reaction Ru(CH2CHCHCH2)(PhEt)* → Ru(PhEt)* + CH2CHCHCH2* on Ru(0001) precovered with 0.6 PhEt per nm², 1.59 nm² cell, PhEt: ethylbenzene by optB88-vdW//rev-vdW-DF2 (remark: the same calculation in rev-vdW-DF2 missed its lab check on clean surfaces' barriers; a bond is so stretched that an adsorbate may be little more than its pieces; the barrier may be far too high, as the path may not begin at the reactant's lowest pose; DFT didn't follow the whole path) → activation energy from the adsorbed reactant 0.81 eV
reaction Ir(CH2CHCHCH2)(Cp)* → Ir(CH2CHCHCH2)* + (Cp)* on Ir(111) precovered with 5.6 CO per nm², A = 1.61 nm² by r2SCAN+rVV10//rev-vdW-DF2 (remark: the same calculation in rev-vdW-DF2 missed its lab check on clean surfaces' barriers; the saddle is mainly another motion than the bond's breaking) → activation energy from the adsorbed reactant 0.77 eV
CF3C(O)CCOH* → CF3C(O)CCO* + H* on Rh(100) by r2SCAN+rVV10//rev-vdW-DF2 (remark: the same calculation in rev-vdW-DF2 missed its lab check) → activation energy from the adsorbed reactant 1.29 eV, E_a,app (from the gas-phase reactant) -3.86 eV
the reaction MoCp(CO)2(NO)* → Mo(cyclo[CCHCHCHCH])(CO)2(NO)* + H* on Mo(110) precovered with 11.4 O per nm², 1.75 nm² cell by optB88-vdW//rev-vdW-DF2 (remark: the same calculation in rev-vdW-DF2 missed its lab check on clean surfaces' barriers; the layer rearranges into a higher form than its reference, and a lower one may exist; the layer has a lower arrangement that the search missed) → activation energy from the adsorbed reactant 1.40 eV